First-principles data

At the r2SCAN level, HfPdGa2 [Pnma] shows an electron occupation of the 4p subshell per gallium atom of 2.3 and a Ga 4p-band center vs. E_F (occupied states) of -3.90 eV.